Computed values

Formula	Space group	Theory	Result	lab value
As2TeO8	P21/c, monoclinic	r2SCAN+rVV10	density 5.64 g/cm³; energy above competing phases 36 meV/atom; cohesive energy 3.99 eV/atom	-
B2 YRh	Pm-3m	r²SCAN	density 7.98 g/cm³; energy above competing phases -81 meV/atom; cohesive energy 5.65 eV/atom; states at Fermi level 0.43 per eV per atom	-
2H-MoS2	P63/mmc	r2SCAN+rVV10	density 4.86 g/cm³; energy above competing phases 5 meV/atom; cohesive energy 5.04 eV/atom	density 5.06 g/cm³ (hexagonal, molybdenite, 288 K), cohesive energy 1488.1 kJ/mol (molybdenite-2H, 298 K, enthalpy of atomisation from thermochemical data)
Zr5CuAlTe2	Cmc21, orthorhombic	r2SCAN+rVV10	density 6.92 g/cm³; energy above competing phases 49 meV/atom; cohesive energy 5.39 eV/atom; states at Fermi level 0.82 per eV per atom	-
SrP	P-62m, hexagonal	r²SCAN	density 3.46 g/cm³; energy above competing phases -26 meV/atom; cohesive energy 3.84 eV/atom	-
Ti7B10N2	R-3m, rhombohedral	r²SCAN	density 4.71 g/cm³; energy above competing phases 45 meV/atom; cohesive energy 6.72 eV/atom; states at Fermi level 0.32 per eV per atom	-
Sc2AsSe	P4/mmm	r²SCAN	density 4.97 g/cm³; energy above competing phases 18 meV/atom; cohesive energy 5.11 eV/atom; states at Fermi level 0.38 per eV per atom	-
LaSmCu2O4	R-3m, rhombohedral	HSE	density 5.76 g/cm³; energy above competing phases 11 meV/atom	-
Au3SbS3	R3c, rhombohedral	r²SCAN	density 8.37 g/cm³; energy above competing phases 3 meV/atom; cohesive energy 3.27 eV/atom	-
MgZnS2	P3m1	r²SCAN	density 3.02 g/cm³; energy above competing phases 32 meV/atom; cohesive energy 3.57 eV/atom	-
Hf2TiO6	P42/mnm	r²SCAN	density 7.82 g/cm³; energy above competing phases 50 meV/atom; cohesive energy 7.42 eV/atom	-
VRu3C	Pm-3m, cubic	r²SCAN	density 9.62 g/cm³; energy above competing phases 301 meV/atom; cohesive energy 6.18 eV/atom; states at Fermi level 0.85 per eV per atom	-
Ge4SbAs7	Pmc21	r2SCAN+rVV10	density 5.27 g/cm³; energy above competing phases 2 meV/atom; cohesive energy 3.42 eV/atom	-
ScSe2	C2/m, monoclinic	r²SCAN	density 4.59 g/cm³; energy above competing phases 58 meV/atom; cohesive energy 4.61 eV/atom	-
La4C3	I-43d, cubic	r²SCAN	density 6.38 g/cm³; energy above competing phases 163 meV/atom; cohesive energy 5.61 eV/atom	-
Cs4BaSr3Sb3AsO12	R3, rhombohedral	r²SCAN	density 4.46 g/cm³; energy above competing phases 81 meV/atom; cohesive energy 4.36 eV/atom	-
Y2AlTeSeBr3Cl2	C2, monoclinic	r²SCAN	density 3.53 g/cm³; energy above competing phases 11 meV/atom; cohesive energy 4.24 eV/atom	-
In2Sb(PF6)2Cl3	P1, triclinic	r2SCAN+rVV10	density 3.15 g/cm³; energy above competing phases 80 meV/atom; cohesive energy 3.80 eV/atom	-
Pb7Bi4Te13	P-1, triclinic	r2SCAN+rVV10	density 7.67 g/cm³; energy above competing phases 29 meV/atom; cohesive energy 3.06 eV/atom	-
scandium nickel borocarbide (ScNi2B2C)	P4/mmm, tetragonal	r²SCAN	density 5.38 g/cm³; energy above competing phases 94 meV/atom; cohesive energy 6.00 eV/atom; states at Fermi level 0.45 per eV per atom	-
AlTi(BO3)2	R-3, rhombohedral	r2SCAN+U	density 3.68 g/cm³; energy above competing phases -1 meV/atom	-
ordered Mg0.25Zn0.75O	P-43m, cubic	r²SCAN	density 5.01 g/cm³; energy above competing phases 37 meV/atom; cohesive energy 4.12 eV/atom	-
Ta4C3	R3m, rhombohedral	r²SCAN	density 14.67 g/cm³; energy above competing phases 59 meV/atom; cohesive energy 8.47 eV/atom; states at Fermi level 0.19 per eV per atom	-
SiO2	R32	r²SCAN	density 2.10 g/cm³; energy above competing phases 40 meV/atom	SiO2 (hexagonal): density 2650 kg/m³ (298 K)